Computed values

BaZnCoF₆ in C2/c, No. 15 was studied in r2SCAN+U, where its average Bader charge of Ba equals 1.77 e, its average Bader charge of Zn equals 1.51 e, its average Bader charge of Co equals 1.54 e and its average Bader charge of F equals -0.80 e.
WFeNiIr in I4̄m2, No. 119 was studied in r²SCAN, where its CIE L* equals 81, its CIE a* equals 1, its color parameter b* equals 1 and its C* value in CIELAB color space equals 2.